Simulation summary

With r²SCAN, we obtain for YLaO2Te (I4mm, No. 107) a hole Frohlich coupling of 2.09, a hole polaron binding of 78 meV, a hole polaron mass of 1.0 m_e and a mean longitudinal polar phonon of 36 meV.

Calculations on Sn2PtFeNb2 (I-42d, No. 122) with r²SCAN yield a hole Frohlich coupling of 0.477, a hole polaron binding of 16 meV, a hole polaron mass of 1.6 m_e and a mean longitudinal polar phonon of 33 meV.

Calculations on delta-gallium selenide with r²SCAN+rVV10 and r²SCAN yield a hole Frohlich coupling of 0.534, a hole polaron binding of 17 meV, a hole polaron mass of 0.39 m_e and a mean longitudinal polar phonon of 31 meV.

With r²SCAN, we obtain for ErTaO4 (C2/c) a hole Frohlich coupling of 4.02, a hole polaron binding of 291 meV and a mean longitudinal polar phonon of 68 meV.